Computed values

- CHCCHCHC* → CCHCHCC* + H* on η2-CuAl(001) (Al/Cu-terminated, axis convention b < c < a): r2SCAN+rVV10//rev-vdW-DF2 (remark: not checked against measurements) reaction energy (each species adsorbed separately) 0.33 eV